Calculated properties

Ba₂Pd₄SbS₇ (P1, #1) (large pair separation) was studied in r2SCAN+D3(BJ)-ATM (remark: doubtful: the reference from which the result counts may be unsound), where its pair interaction energy (negative = attractive) equals -1.121 eV. Within PBEsol+D3, Sn₂Ge₂AsO₇ (Cm, #8) (large pair separation) (remark: doubtful: it includes the strain energy of another functional's geometry) is found to have a pair interaction energy (negative = attractive) of -1.035 eV.